Relaxed structures from a DFT study of interstitial O at the Ga core of the 30° Shockley partial in GaAs (F-43m)

They can include metastable forms and reference structures, such as a clean host or a free molecule. Learned potentials proposed many of the starting structures, and made any amorphous part.

The defect in the perfect supercell (As288Ga288O), relaxed in r2SCAN:
577
Lattice="20.8284 -19.6372 0 20.8284 19.6372 0 0 0 16.0337" pbc="T T T"
As 20.825 -17.185 0.002
Ga 23.14 -16.366 0.001
As 16.199 -13.914 0.002
As 23.142 -13.911 0.001
Ga 18.512 -13.094 0.001
Ga 25.456 -13.091 0.001
As 11.571 -10.634 0
As 18.513 -10.639 0.001
As 25.457 -10.637 0.002
Ga 13.886 -9.818 0.001
Ga 20.827 -9.82 0.001
Ga 27.772 -9.817 0.002
As 13.886 -7.363 0
As 20.828 -7.366 0.002
As 27.774 -7.362 0.003
Ga 16.2 -6.546 0.001
Ga 23.142 -6.547 0.002
Ga 30.088 -6.54 0.003
As 16.2 -4.091 0.001
As 23.14 -4.093 0.002
As 30.108 -4.087 0.004
Ga 11.573 -3.271 -0.001
Ga 18.513 -3.273 0.001
Ga 25.454 -3.274 0.003
Ga 32.438 -3.27 0.03
As 11.572 -0.817 0
As 18.513 -0.819 0.001
As 25.456 -0.819 0.004
As 32.402 -0.82 0.019
As 39.322 -0.823 0.011
Ga 6.943 0.002 -0.001
Ga 13.886 0.001 0.001
Ga 20.828 -0.002 0.002
Ga 27.771 0 0.007
Ga 34.724 -0.038 0.033
Ga 41.642 -0.003 0.004
As 34.716 2.432 0.005
As 6.943 2.456 0
As 13.885 2.456 0.001
As 20.829 2.452 0
As 27.77 2.454 0.004
Ga 9.257 3.275 0
Ga 16.2 3.273 0
Ga 23.142 3.271 0.001
Ga 30.085 3.272 0.007
Ga 37.023 3.267 0.003
As 9.257 5.729 0.001
As 16.2 5.728 -0.001
As 30.085 5.728 0.003
Ga 11.572 6.548 0.001
Ga 25.457 6.545 0
Ga 32.399 6.549 0.002
As 11.571 9.003 0.002
Ga 13.883 9.83 0.005
As 13.878 12.289 0.012
O 36.058 -3.337 0.538
Ga 19.667 -16.363 2.006
As 19.67 -13.908 2.006
As 26.613 -13.91 2.005
Ga 15.041 -13.091 2.005
Ga 21.985 -13.091 2.005
As 15.042 -10.636 2.005
As 21.985 -10.637 2.006
As 28.926 -10.637 2.007
Ga 10.414 -9.815 2.004
Ga 17.357 -9.819 2.005
Ga 24.299 -9.819 2.006
Ga 31.239 -9.817 2.007
As 10.415 -7.362 2.002
As 17.357 -7.364 2.005
As 24.299 -7.365 2.006
As 31.237 -7.363 2.01
Ga 12.73 -6.544 2.004
Ga 19.671 -6.547 2.005
Ga 26.613 -6.545 2.006
Ga 33.548 -6.533 2.031
As 5.79 -4.09 1.998
As 12.73 -4.09 2.003
As 19.67 -4.092 2.005
As 26.612 -4.091 2.006
Ga 8.103 -3.271 2.001
Ga 15.044 -3.272 2.005
Ga 21.983 -3.275 2.006
Ga 28.927 -3.272 2.003
As 1.156 -0.819 2.002
As 8.101 -0.816 2.003
As 15.043 -0.818 2.005
As 21.985 -0.821 2.006
As 28.926 -0.818 2.013
Ga 3.471 0.001 2.002
Ga 10.415 0.002 2.004
Ga 17.357 0 2.005
Ga 24.299 -0.001 2.007
Ga 31.24 0.002 2.022
Ga 38.166 0.001 2.03
As 3.47 2.455 2.004
As 10.414 2.456 2.005
As 17.357 2.454 2.004
As 24.3 2.453 2.005
As 31.241 2.457 2.012
As 38.182 2.457 2.01
Ga 5.785 3.273 2.004
Ga 12.728 3.274 2.005
Ga 19.672 3.27 2.003
Ga 26.614 3.272 2.008
Ga 33.555 3.275 2.003
As 12.728 5.728 2.005
As 19.673 5.724 2
As 26.615 5.727 2.004
As 33.555 5.73 2.005
Ga 8.099 6.546 2.005
Ga 15.043 6.546 2.003
Ga 21.987 6.543 2.001
Ga 28.928 6.547 2.005
As 15.043 9.001 2.003
As 21.988 8.998 1.996
As 28.929 9.001 2.002
Ga 17.36 9.81 1.999
Ga 24.302 9.818 1.999
As 17.362 12.264 1.994
As 24.303 12.272 1.995
Ga 19.676 13.088 1.99
Ga 26.617 13.092 1.999
As 19.682 15.544 1.991
Ga 21.995 16.364 1.997
As 33.436 -4.086 2.116
As 35.819 -0.697 2.126
Ga 35.654 -3.113 2.29
As 20.827 -17.181 4.009
Ga 23.142 -16.364 4.009
As 16.199 -13.902 4.013
As 23.141 -13.91 4.01
Ga 18.514 -13.088 4.011
Ga 25.455 -13.092 4.01
As 11.571 -10.633 4.008
As 18.514 -10.634 4.01
As 25.454 -10.638 4.011
Ga 13.886 -9.817 4.009
Ga 20.828 -9.818 4.01
Ga 27.767 -9.82 4.011
As 13.886 -7.363 4.008
As 20.828 -7.364 4.01
As 27.763 -7.366 4.013
Ga 9.259 -6.544 4.006
Ga 16.2 -6.545 4.009
Ga 23.142 -6.547 4.01
Ga 30.075 -6.545 4.016
As 9.261 -4.089 4.005
As 16.2 -4.091 4.009
As 23.14 -4.093 4.01
As 30.014 -4.09 4.046
As 37.041 -4.1 4.01
Ga 4.636 -3.272 4.003
Ga 11.574 -3.271 4.007
Ga 18.514 -3.274 4.01
Ga 25.453 -3.273 4.011
As 4.63 -0.818 4.005
As 11.572 -0.817 4.008
As 18.514 -0.819 4.009
As 25.453 -0.819 4.013
As 32.375 -0.801 4.045
As 39.344 -0.812 4.018
Ga 0.003 0.002 4.008
Ga 6.944 0.002 4.007
Ga 13.886 0.001 4.009
Ga 20.828 -0.003 4.01
Ga 27.767 0 4.016
As 6.943 2.456 4.008
As 13.886 2.455 4.009
As 20.829 2.451 4.007
As 27.77 2.455 4.013
As 34.687 2.527 4.048
Ga 9.257 3.274 4.009
Ga 16.2 3.272 4.008
Ga 23.143 3.27 4.009
Ga 30.083 3.277 4.016
Ga 37.024 3.282 4.016
As 9.256 5.728 4.009
As 16.201 5.726 4.007
As 23.145 5.725 4.005
As 30.084 5.731 4.011
Ga 11.571 6.546 4.009
Ga 18.517 6.538 4.004
Ga 25.459 6.544 4.007
Ga 32.397 6.55 4.01
As 11.569 9 4.01
As 18.52 8.992 4
As 25.46 8.999 4.003
Ga 13.885 9.814 4.01
Ga 20.832 9.815 3.999
Ga 27.773 9.819 4.006
As 13.88 12.268 4.019
As 20.834 12.27 3.994
As 27.775 12.274 4.003
Ga 16.19 13.08 3.994
Ga 23.148 13.09 3.999
As 23.153 15.544 3.998
Ga 18.521 16.377 3.991
Ga 32.299 -3.26 4.085
Ga 34.663 0.099 4.092
Ga 19.669 -16.364 6.014
As 19.669 -13.91 6.014
As 26.614 -13.909 6.014
Ga 15.041 -13.085 6.018
Ga 21.984 -13.092 6.014
As 15.043 -10.631 6.015
As 21.983 -10.638 6.015
As 28.927 -10.636 6.015
Ga 10.415 -9.816 6.013
Ga 17.357 -9.816 6.015
Ga 24.297 -9.82 6.015
As 10.416 -7.362 6.011
As 17.357 -7.362 6.014
As 24.295 -7.366 6.016
As 31.238 -7.362 6.018
Ga 12.73 -6.544 6.012
Ga 19.671 -6.546 6.015
Ga 26.607 -6.547 6.019
Ga 33.549 -6.539 6.02
As 5.795 -4.091 6.005
As 12.731 -4.09 6.011
As 19.67 -4.091 6.014
As 26.582 -4.093 6.03
As 33.542 -4.084 6.031
Ga 8.106 -3.271 6.009
Ga 15.044 -3.272 6.013
Ga 21.984 -3.275 6.016
Ga 28.883 -3.267 6.045
Ga 35.861 -3.265 5.989
As 1.161 -0.819 6.01
As 8.102 -0.817 6.011
As 15.043 -0.818 6.013
As 21.984 -0.821 6.015
As 28.91 -0.813 6.03
As 35.858 -0.805 6.033
Ga 3.474 0.001 6.011
Ga 10.416 0.001 6.012
Ga 17.357 -0.001 6.013
Ga 24.298 -0.002 6.018
Ga 31.22 0.015 6.038
Ga 38.176 0.005 6.019
As 3.472 2.455 6.012
As 10.415 2.456 6.013
As 17.357 2.453 6.012
As 24.3 2.453 6.014
As 31.231 2.469 6.03
As 38.181 2.458 6.017
Ga 5.786 3.274 6.013
Ga 12.729 3.273 6.013
Ga 19.673 3.266 6.011
Ga 26.613 3.272 6.017
Ga 33.534 3.317 6.047
As 12.729 5.728 6.013
As 19.675 5.72 6.007
As 26.615 5.727 6.013
As 33.546 5.761 6.03
Ga 8.099 6.547 6.014
Ga 15.044 6.543 6.012
Ga 21.988 6.541 6.008
Ga 28.928 6.547 6.016
As 15.045 8.997 6.012
As 21.991 8.996 6.003
As 28.93 9.002 6.011
Ga 10.413 9.82 6.014
Ga 17.36 9.812 6
Ga 24.304 9.816 6.006
As 17.362 12.267 5.991
As 24.306 12.271 6.002
Ga 19.676 13.088 5.995
Ga 26.619 13.092 6.007
As 19.68 15.544 5.988
Ga 21.994 16.364 5.998
As 20.828 -17.183 8.017
Ga 23.142 -16.364 8.017
As 16.198 -13.907 8.021
As 23.142 -13.91 8.018
Ga 18.513 -13.091 8.019
Ga 25.456 -13.091 8.018
As 11.568 -10.624 8.024
As 18.513 -10.637 8.019
As 25.456 -10.637 8.019
Ga 13.885 -9.815 8.02
Ga 20.827 -9.82 8.019
Ga 27.77 -9.818 8.019
As 13.886 -7.361 8.018
As 20.826 -7.365 8.02
As 27.768 -7.364 8.021
Ga 9.261 -6.544 8.015
Ga 16.2 -6.545 8.018
Ga 23.139 -6.547 8.022
Ga 30.081 -6.543 8.022
As 9.263 -4.09 8.013
As 16.2 -4.09 8.018
As 23.13 -4.093 8.026
As 30.073 -4.088 8.027
As 37.035 -4.095 7.954
Ga 4.639 -3.272 8.007
Ga 11.576 -3.271 8.015
Ga 18.514 -3.273 8.019
Ga 25.439 -3.272 8.034
Ga 32.386 -3.268 8.035
As 4.632 -0.818 8.014
As 11.572 -0.817 8.017
As 18.513 -0.819 8.019
As 25.449 -0.818 8.027
As 32.391 -0.812 8.032
As 39.343 -0.818 8.014
Ga 0.001 0 8.014
Ga 6.946 0.002 8.015
Ga 13.886 0 8.017
Ga 20.828 -0.004 8.019
Ga 27.761 0.005 8.033
Ga 34.705 0.011 8.036
As 20.83 2.449 8.015
As 6.944 2.456 8.017
As 13.886 2.455 8.017
As 27.765 2.458 8.027
As 34.706 2.466 8.027
Ga 9.258 3.274 8.017
Ga 16.201 3.27 8.017
Ga 23.143 3.269 8.018
Ga 30.077 3.281 8.033
Ga 37.024 3.276 8.022
As 9.257 5.729 8.018
As 16.201 5.724 8.015
As 23.145 5.724 8.013
As 30.081 5.734 8.025
Ga 11.572 6.546 8.017
Ga 18.518 6.536 8.009
Ga 25.459 6.544 8.016
Ga 32.392 6.563 8.034
As 11.572 9.001 8.017
As 18.521 8.989 8
As 25.461 8.998 8.011
Ga 13.886 9.818 8.015
Ga 20.834 9.813 8.005
Ga 27.774 9.819 8.015
As 13.886 12.273 8.015
As 20.837 12.268 7.997
As 27.776 12.273 8.011
Ga 16.201 13.086 7.991
Ga 23.15 13.089 8.004
As 23.157 15.544 7.998
Ga 18.52 16.366 7.989
Ga 35.861 -3.265 9.914
Ga 19.669 -16.366 10.022
As 19.67 -13.911 10.023
As 26.614 -13.909 10.022
Ga 15.041 -13.091 10.026
Ga 21.984 -13.092 10.022
As 15.042 -10.636 10.024
As 21.985 -10.638 10.023
As 28.929 -10.635 10.023
Ga 10.412 -9.811 10.027
Ga 17.356 -9.819 10.023
Ga 24.299 -9.819 10.023
As 10.414 -7.358 10.023
As 17.356 -7.365 10.023
As 24.299 -7.365 10.025
As 31.243 -7.362 10.024
Ga 12.729 -6.543 10.022
Ga 19.669 -6.547 10.024
Ga 26.612 -6.545 10.027
Ga 33.558 -6.543 10.019
As 5.798 -4.091 10.01
As 12.73 -4.089 10.021
As 19.666 -4.093 10.025
As 26.611 -4.091 10.03
As 33.552 -4.088 10.026
Ga 8.109 -3.27 10.016
Ga 15.043 -3.272 10.022
Ga 21.979 -3.274 10.03
Ga 28.926 -3.272 10.035
As 1.162 -0.819 10.016
As 8.101 -0.816 10.02
As 15.042 -0.818 10.022
As 21.982 -0.82 10.026
As 28.925 -0.817 10.033
As 35.867 -0.814 10.027
Ga 3.475 0.001 10.018
Ga 10.415 0.002 10.021
Ga 17.356 -0.001 10.023
Ga 24.295 0 10.03
Ga 31.241 0.001 10.039
Ga 38.183 -0.002 10.019
As 3.472 2.455 10.021
As 10.415 2.456 10.021
As 17.357 2.453 10.022
As 24.297 2.454 10.025
As 31.239 2.456 10.033
As 38.184 2.453 10.023
Ga 5.786 3.274 10.021
Ga 12.729 3.273 10.021
Ga 19.673 3.265 10.018
Ga 26.61 3.275 10.03
Ga 33.554 3.275 10.035
As 12.729 5.728 10.021
As 19.676 5.717 10.012
As 26.613 5.729 10.024
As 33.554 5.73 10.029
Ga 8.1 6.547 10.022
Ga 15.044 6.543 10.019
Ga 21.988 6.54 10.016
Ga 28.926 6.549 10.028
As 15.046 8.997 10.017
As 21.992 8.994 10.009
As 28.928 9.004 10.023
Ga 10.415 9.821 10.022
Ga 17.364 9.802 10
Ga 24.305 9.816 10.014
As 17.37 12.254 9.984
As 24.308 12.27 10.008
Ga 19.681 13.085 9.999
Ga 26.62 13.092 10.015
As 19.695 15.54 9.981
Ga 22.004 16.364 9.998
As 37.068 -4.118 11.832
As 20.828 -17.184 12.025
Ga 23.142 -16.364 12.025
As 16.199 -13.912 12.029
As 23.142 -13.91 12.026
Ga 18.513 -13.093 12.027
Ga 25.457 -13.091 12.026
As 11.571 -10.635 12.028
As 18.513 -10.639 12.027
As 25.457 -10.637 12.027
Ga 13.885 -9.818 12.028
Ga 20.827 -9.82 12.027
Ga 27.772 -9.817 12.027
As 13.885 -7.364 12.026
As 20.828 -7.365 12.028
As 27.773 -7.363 12.029
Ga 9.258 -6.541 12.025
Ga 16.199 -6.546 12.027
Ga 23.142 -6.547 12.029
Ga 30.088 -6.544 12.03
As 9.259 -4.087 12.024
As 16.198 -4.092 12.027
As 23.141 -4.092 12.03
As 30.09 -4.09 12.035
Ga 4.648 -3.271 12.012
Ga 11.573 -3.271 12.025
Ga 18.511 -3.274 12.029
Ga 25.456 -3.273 12.034
Ga 32.408 -3.277 12.048
As 4.63 -0.817 12.024
As 11.572 -0.817 12.025
As 18.512 -0.819 12.028
As 25.456 -0.819 12.032
As 32.404 -0.821 12.039
As 39.346 -0.822 12.02
Ga 0.003 -0.002 12.021
Ga 6.943 0.003 12.025
Ga 13.886 0.001 12.026
Ga 20.826 -0.002 12.029
Ga 27.77 0 12.037
As 6.943 2.457 12.025
As 13.885 2.455 12.026
As 20.827 2.452 12.026
As 27.77 2.455 12.032
As 34.714 2.45 12.035
Ga 9.258 3.275 12.026
Ga 16.199 3.273 12.026
Ga 23.141 3.272 12.028
Ga 30.085 3.273 12.037
Ga 37.027 3.269 12.03
As 9.258 5.729 12.026
As 16.2 5.727 12.025
As 23.143 5.726 12.024
As 30.084 5.728 12.031
Ga 11.572 6.547 12.025
Ga 18.519 6.53 12.015
Ga 25.456 6.546 12.027
Ga 32.399 6.547 12.033
As 11.573 9.002 12.025
As 18.525 8.98 12.001
As 25.458 9.001 12.022
Ga 13.889 9.817 12.022
Ga 20.835 9.809 12.011
Ga 27.771 9.821 12.025
As 13.89 12.271 12.02
As 20.842 12.264 12
As 27.773 12.275 12.022
Ga 16.21 13.069 11.978
Ga 23.154 13.089 12.011
As 23.169 15.543 11.997
Ga 18.54 16.363 11.975
Ga 34.721 -0.006 12.05
Ga 35.91 -3.301 13.779
Ga 19.668 -16.369 14.03
As 19.67 -13.913 14.031
As 26.614 -13.908 14.031
Ga 15.042 -13.093 14.033
Ga 21.984 -13.093 14.031
As 15.042 -10.638 14.031
As 21.985 -10.638 14.031
As 28.93 -10.635 14.031
Ga 10.414 -9.816 14.031
Ga 17.356 -9.82 14.031
Ga 24.299 -9.819 14.031
As 10.415 -7.361 14.028
As 17.356 -7.365 14.031
As 24.3 -7.365 14.032
As 31.249 -7.361 14.033
Ga 12.729 -6.544 14.03
Ga 19.67 -6.547 14.031
Ga 26.615 -6.545 14.034
Ga 33.565 -6.54 14.025
As 5.791 -4.089 14.024
As 12.729 -4.09 14.029
As 19.669 -4.092 14.031
As 26.617 -4.091 14.036
As 33.594 -4.091 14.039
Ga 8.103 -3.27 14.028
Ga 15.042 -3.272 14.031
Ga 21.983 -3.274 14.033
Ga 28.934 -3.275 14.042
As 35.882 -0.855 14.041
As 1.154 -0.818 14.03
As 8.101 -0.816 14.029
As 15.042 -0.818 14.031
As 21.985 -0.82 14.032
As 28.931 -0.82 14.039
Ga 3.469 0.001 14.029
Ga 10.415 0.002 14.03
Ga 17.356 0 14.031
Ga 24.298 -0.001 14.035
Ga 31.248 -0.004 14.044
Ga 38.182 -0.011 14.026
As 38.184 2.446 14.033
As 3.471 2.456 14.03
As 10.414 2.457 14.03
As 17.356 2.454 14.03
As 24.299 2.453 14.032
As 31.244 2.452 14.039
Ga 5.785 3.274 14.03
Ga 12.729 3.274 14.03
Ga 19.671 3.27 14.03
Ga 26.613 3.273 14.034
Ga 33.56 3.268 14.042
As 12.728 5.729 14.03
As 19.672 5.724 14.026
As 26.614 5.728 14.03
As 33.556 5.725 14.035
Ga 8.1 6.548 14.031
Ga 15.042 6.549 14.03
Ga 21.986 6.543 14.027
Ga 28.928 6.547 14.033
As 15.043 9.005 14.031
As 21.988 8.998 14.021
As 28.928 9.002 14.029
Ga 10.416 9.822 14.031
Ga 17.369 9.789 14.001
Ga 24.301 9.818 14.025
As 17.382 12.237 13.977
As 24.303 12.273 14.021
Ga 19.691 13.078 14.003
Ga 26.617 13.094 14.025
As 19.724 15.535 13.968
Ga 22.024 16.365 13.996
As 16.393 15.414 15.608
Ga 9.258 -6.543 16.032
As 9.26 -4.089 16.031
Ga 4.633 -3.272 16.028
As 4.629 -0.817 16.031
As 23.143 5.726 16.031
Ga 18.515 6.543 16.029
As 18.516 8.997 16.023
As 25.458 9 16.029
Ga 20.83 9.815 16.025
Ga 27.772 9.82 16.032
As 20.833 12.271 16.02
As 27.773 12.274 16.029
Ga 16.221 13.005 15.992
Ga 23.147 13.092 16.024
As 23.148 15.547 16.021
Ga 18.613 16.366 15.98
